Calculated properties

r²SCAN run on S substituting for Si at the Σ9 (221)[1-10] symmetric tilt grain boundary in fluorite CoSi2, solute swapped for a Si atom 2.8 Å from the plane of the boundary, one per 1.27 nm² of boundary area (remark: not checked against measurements) finished: ΔE_seg from a substitutional site in bulk CoSi2 (negative = attractive) = -0.27 eV
r²SCAN run on Al substituting for Co at the coincidence interface of Si-terminated CoSi2(111) with Ru(0001), substituting on the most compressed Co site, one solute atom per 0.86 nm², matched at 7:13 surface cells, rotated by 5.2°, Ru strained by 2% and 2% (remark: not checked against measurements; an idealized interface, with no sites tried inside the Ru; the solute relaxes over 1 Å off that site) finished: ΔE_seg from a substitutional site in bulk CoSi2 (negative = attractive) = -0.80 eV